We ran DFT (r2SCAN) on an O vacancy holding one H (charge 0; as H on metal; the missing O was bonded to 1 In and 2 Ga; nearest metals Ga at 1.7 Å, Ga at 1.9 Å, Ga at 3.0 Å, Ga at 3.2 Å and In at 3.3 Å) in amorphous In-Ga oxide (In:Ga = 1:2) (remark: not checked against measurements; a learned potential made the glass; it may ionize in a larger cell; this form is never the stable one in HSE06) and found that its square root of the second central moment of the full EPR spectrum due to In, Ga and H hyperfine interactions is 282.0 mT, its residual In, Ga and H hyperfine-induced ESR width without the dominant nucleus (SD of the full spectrum about its centre) is 50.4 mT and its spin PR (fraction of the ~180-atom supercell) is 0.056.